DFT results

monoclinic ZrO<sub>2</sub> (space group P2<sub>1</sub>/c, #14), C–Sc defect pair (CO–ScZr) by r²SCAN (remark: C_O(+6) may not be converged) -> binding energy (positive if they attract) (C_O(+6) + Sc_Zr(-1) → C_O–Sc_Zr(+5)) 1.72 eV
Li<sub>6</sub>NBr<sub>3</sub> (space group Ibca, #73), Pm-for-Li substitution (PmLi), 16f site at (0.18, 0.14, 0.69) by DD-RSH-CAM (remark: 4f levels left out) -> transition level above valence band (+2/+1) 3.12 eV, transition level below conduction band (+2/+1) 1.83 eV, transition level above valence band (+1/0) 3.92 eV, transition level below conduction band (+1/0) 1.03 eV, transition level above valence band (0/-1) 4.39 eV, transition level below conduction band (0/-1) 0.55 eV
Ca<sub>2</sub>Ti<sub>3</sub>O<sub>8</sub> (space group C2/m, #12), (100) face, top layer Ca, then 4 O by r²SCAN -> outer atoms move out from slab middle (Ca) -0.40 Å
YCuSe<sub>2</sub> (space group P2/m, #10), As-for-Se substitution (AsSe), Wyckoff 2n, x = 0.26, y = 0.5, z = 0.17 by r2SCAN with HSE06 band edges (remark: further charges may be stable) -> unpaired electrons (charge 0) 1, unpaired electrons (charge -1) 0.00